First-principles data

r²SCAN gives hexagonal Hf₄SnPN₂ (space group P-6m2) a L* of 79, an a* (CIELAB colour) of 0.00, a color parameter b* of -1 and a CIELAB chroma C* of 1.
r²SCAN predicts that La2Co2Cu (space group Immm) has a cell volume per atom of 19.9 Å3/atom.
HSE gives C6H5O2N (space group P-1) a computed energy gap of 4.33 eV.
r2SCAN+rVV10 gives rhombohedral TlAg₂RhBr₆ (space group R-3) an electron band mass of 0.97 m_0.